{"formula": "V_O + 2 H near the a-HfO₂/a-SiO₂ interface", "case": "distance from interface 1 into the amorphous HfO₂: 2.7 Å", "xc": "HSE06", "remark": "one site in one model; this method missed its lab check", "isotropic Hf-177 hyperfine coupling constant of the atom with the largest spin density, charge state -1 [MHz]": 20.9}
{"formula": "O vacancy near the interface of HfO2/SiO2 on Si(001) (model 2)", "case": "3.7 Å inside the amorphous HfO₂ layer from interface 3 (second SiO₂/HfO₂ boundary), 3 Hf neighbours bonded", "xc": "HSE06", "remark": "one site in one model; this method missed its lab check", "isotropic Hf-177 hyperfine coupling constant of the atom with the largest spin density, charge state +1 [MHz]": 109.1}